DFT results

Within HSE, a neutral Li interstitial in Y6ScGaN8 (R-3m) (48-atom cell, from the pure elements) (remark: doubtful: it includes the strain energy of another functional's geometry) is found to have an energy of formation of 1.66 eV.
A Rh-for-Ir substitution (Rh_Ir) in rhombohedral IrCa4O6 (R-3c) (1 of 4 replaced) was studied in r2SCAN+rVV10, where its calculated width of the largest electronic gap close to EF equals 2.429 eV and its calculated highest occupied to lowest unoccupied eigenvalue gap equals 0.000 eV.
KTlTe2 (I4/mcm) was studied in B3PW91, where its average volume per atom equals 36.5 A^3/atom.
Within GGA-PBEsol, a (11-20)-oriented surface of rhombohedral AlGa3P2Sb2 (R3m) (8.2 Å thick film) is found to have an ionization potential of 4.96 eV.
A (110) thin film of PtSc (thickness ≈ 14 Å, Pd substituted for the outermost Pt) was studied in HSE, where its density of states N(E) averaged over approximately EF ± 0.2 eV equals 0.497 states/eV per atom.
An As-for-Te substitution (As_Te) (next to 2 Pb and 4 Sn) in orthorhombic Sn3PbTe4 (Cmmm) (1 of 16 replaced) was studied in r2SCAN+SOC (remark: doubtful: it includes the strain energy of another functional's geometry), where its ΔE_sub equals 0.77 eV.
A neutral Mo monovacancy (V_Mo) in orthorhombic CoMoP (Pnma) (vs. pure elements, 24 atoms/cell) was studied in MACE-MPA-0 (machine-learned potential), where its energy of formation equals 1.31 eV.
A Lu-for-Ti substitution (Lu_Ti) in columbite TiO2 (1 of 16 replaced) was studied in DFT-LDA (remark: doubtful: it includes the strain energy of another functional's geometry), where its ΔE_sub equals 1.68 eV.
A (11-20)-oriented surface of trigonal Zn3HgSe4 (P3m1) (8.1 Å thick film) was studied in GGA-PBEsol, where its surface energy per unit area equals 0.26 J/m².
A Zr-for-Y substitution (Zr_Y) in cubic Ni4MnY (F-43m) (1 of 4 replaced) was studied in r²SCAN, where its cell parameter a equals 6.853 Å, its average nearest-neighbor distance at the 16-coordinate dopant site equals 2.833 Å and its atomic volume change ΔΩ/Ω0 equals -1.528 %.
rhombohedral Sn4Pb4Se2SbTe5 (R3m) (intermediate pair configuration) was studied in r2SCAN+rVV10, where its calculated highest occupied to lowest unoccupied eigenvalue gap equals 0.000 eV.
Cu substituting for Ni in ScNi6Si6 (P-31m) (1 in 18) was studied in DFT-LDA, where its density of states N(E) averaged over approximately EF ± 0.4 eV equals 0.497 states/eV per atom.
monoclinic Ni3Cu2Pt2Rh (C2/m) was studied in r²SCAN, where its formation enthalpy equals -0.04 eV atom⁻¹.
The (001) surface of Fe3N2 (Pnma) (5.5 Å film) was studied in GGA-PBEsol, where its surface energy per unit area equals 2.16 J/m².
Within r²SCAN, a neutral W monovacancy (V_W) (14-fold site) in monoclinic W6Ta5Hf (C2/m) (vs. pure elements, 24 atoms/cell) is found to have an energy of formation of 2.88 eV.
ZrMn6AlSn5 (P-6m2) was studied in BEEF-vdW, where its density of states N(E) averaged over approximately EF ± 0.4 eV equals 0.750 states/eV per atom, its spin polarization near EF equals -17.52 % and its largest local magnetic moment (spin contribution) equals 2.595 μB.